Simulation summary

* CH₃CH(CH₃)OH* on Mo(110): detailed balance with unit sticking on rev-vdW-DF2 (remark: this method missed its lab check on binding energies) log10 of the desorption rate constant in s⁻¹ (200 °C) 6.5, log10 of the desorption rate constant in s⁻¹ (300 °C) 8.3, log10 of the desorption rate constant in s⁻¹ (400 °C) 9.5